Simulation summary

Within PBEsol, Cl substituting for Al at the Σ3 (112)[1-10] symmetric tilt grain boundary in CsCl-type RuAl (solute coverage 1.15 atoms/nm²) (remark: not checked against measurements) is found to have an E_seg (best site, relative to the matching site in bulk RuAl, negative if bound) of -0.85 eV.